DFT results

Calculations on AlGaB2N4 [P-42m] with MACE-MPA-0 (machine-learned potential) yield a lowest zone-center optical phonon frequency (negative if imaginary) of 245.9 cm⁻¹.
With PET-MAD-S 1.6 (machine-learned potential), we obtain for Ge1 Hf1 Si1 Zr1 [Pm] a lowest zone-center optical phonon frequency (negative if imaginary) of 98.93 cm⁻¹.